| Compound | Space group | Case | Theory | Highest phonon energy ħω_max [meV] |
|---|---|---|---|---|
| B2 TiOs | Pm-3m | - | PBEsol + spin-orbit coupling | 50 |
| 2H-molybdenum diselenide | - | holes | PBEsol on HSE06 bands | 43 |
| palladium tin phosphide (Pd5SnP) | P4/mmm | - | r²SCAN | 39 |
| intermetallic LaNiZnSn2 | P4/nmm | - | r²SCAN | 30 |
| lithium neodymium silicide (Li2Nd2Si3) | Cmcm | - | r²SCAN | 59 |
| YNi3Al9 | R32 | - | r²SCAN | 53 |
| magnesium platinum silicide (Mg2PtSi) | P63/mmc | - | r²SCAN | 51 |
| intermetallic NbPd8 | I4/mmm | - | r²SCAN | 28 |